Calculated properties

With GLLB-SC, we obtain for Ta2NbAsO10 (space group Amm2) (+3% (001) biaxial strain) a calculated direct band gap of 4.746 eV.

Calculations on TiZrO4 (space group R-3m) with rigid-ion Morse (force field) yield a volume per atom of 10.5 A^3/atom.